crystal & space group & theory & θ$_D$^el [K] \\
\hline
NaNi$_2$In$_2$ & P$\bar{1}$, triclinic & DFT-HSE06 & 217.6 \\